Formula & Symmetry & Method & Remark & Result & experiment \\
\hline
Cs3MnO2(SeO3) & P-1 & PBE+U & - & ΔEf -1.66 eV atom⁻¹ & - \\
chalcopyrite CdSiP2 & - & r²SCAN+rVV10 & - & ΔEf -0.28 eV atom⁻¹ & formation enthalpy -108.8 kJ/mol \\
monoclinic Ba2NdNbO6 & C2/m & PBE & - & crystallographic density Dx 6.26 g/cm3; energy relative to competing phases -4 meV atom⁻¹ & Ba2NdNbO6 (Fm-3m): density 6.534 g/cm³ \\
tetragonal EuAu4Cd2 & I4/mmm & r2SCAN & - & shear modulus 26 GPa; Young's modulus 72 GPa & - \\
hexagonal ThMn6Sn6 & P6/mmm & r²SCAN+rVV10 & - & ΔEf -0.20 eV atom⁻¹ & - \\
Li4ZnS3 & P3m1 & r2SCAN & - & mean atomic volume 16.8 Å³ per atom & - \\
CaLa2MnO6 & P21/c & PBE & - & ΔEf -2.87 eV atom⁻¹ & - \\
monoclinic Li2MgGeO4 & Pc & r2SCAN & - & magnetic moment per atom 0.00 μ_B/atom & - \\
V4W3Ir5 & P4/mmm & r2SCAN & - & mean atomic volume 14.3 Å³ per atom & - \\
hexagonal Th7Os3 & P63mc & r2SCAN & - & crystallographic density Dx 13.22 g/cm3; energy relative to competing phases -51 meV atom⁻¹; cohesive energy Ec 6.94 eV atom⁻¹; N(EF) 0.92 per eV per atom & - \\
monoclinic VOF2 & Cc & r²SCAN+U fit to orders, mean field & - & TC^MFA (total-energy mapping) 198 K & - \\
cubic LiSiB & F-43m & r2SCAN & - & mean atomic volume 11.1 Å³ per atom & - \\
cubic ZrNbBe4 & F-43m & r2SCAN & - & mean atomic volume 12.4 Å³ per atom & - \\
triclinic C2H3N2Cl2 & P-1 & r²SCAN+D4 & - & ΔEf 0.03 eV atom⁻¹ & - \\
trigonal BiAuS2 & P3121 & r²SCAN+D4 & - & ΔEf -0.27 eV atom⁻¹ & - \\
tetragonal K3TcO2F3 & P4/mmm & r2SCAN & - & crystallographic density Dx 3.54 g/cm3; energy relative to competing phases 48 meV atom⁻¹; cohesive energy Ec 4.36 eV atom⁻¹ & - \\
rhombohedral HfV2H5 & R3 & r2SCAN & - & crystallographic density Dx 7.98 g/cm3; energy relative to competing phases 54 meV atom⁻¹; cohesive energy Ec 3.73 eV atom⁻¹; N(EF) 0.41 per eV per atom & - \\
orthorhombic CrThS3 & Pnma & r²SCAN+rVV10 & - & mean atomic volume 20.5 Å³ per atom & - \\
Ni2TeO6 & P312 & r2SCAN & - & mean atomic volume 10.2 Å³ per atom & - \\
monoclinic MnFeB2 & P21/m & PBE & - & crystallographic density Dx 6.74 g/cm3; energy relative to competing phases 1 meV atom⁻¹; cohesive energy Ec 5.77 eV atom⁻¹; N(EF) 0.47 per eV per atom & - \\
tetragonal CaLaSi & I4/mmm & r2SCAN & - & magnetic moment per atom 0.00 μ_B/atom & - \\
monoclinic Fe2O3 & C2/m & PBE & - & magnetic moment per atom 0.00 μ_B/atom & Fe2O3 (γ, Fd-3m): saturation moment per atom 0.49 μB (approximate) \\
tetragonal Li3SmMg4 & I-42d & r2SCAN & 4f moments left out & magnetic moment per atom 0.00 μ_B/atom & - \\
tetragonal HfTi3Ge & I4/mmm & r2SCAN & - & maximum local magnetic moment 0.71 Bohr magnetons; magnetic polarization J 0.16 T; magnitude of the spin polarisation of the Fermi-level density of states 13 % & - \\